Calculated properties

Calculations on the V_Mg defect in Mg2S3Sr (P-3m1, No. 164) with r2SCAN with HSE06 band edges (remark: further charges may be stable) yield a ZPL position for electron capture by a center of charge +2 of 2.31 eV, a Franck–Condon shift for electron capture at charge +2 of 1.53 eV, an average phonon energy ⟨ħω⟩ for electron trapping at a defect of charge +2 of 26 meV, a lower bound on the Huang–Rhys factor S for electron capture in charge state +2 of 59.8, a classical activation energy for non-radiative electron capture by a centre of charge +2 of 0.10 eV and an emission maximum assuming radiative electron capture by a center of charge +2 of 0.79 eV. Calculations on the Ho_Ca defect in B2CaO6Si (R-3, No. 148) with r2SCAN with HSE06 band edges (remark: 4f levels left out) yield a (−2/−3) CTL above the VBM of 7.40 eV and a (−2/−3) CTL below the CBM of 0.45 eV.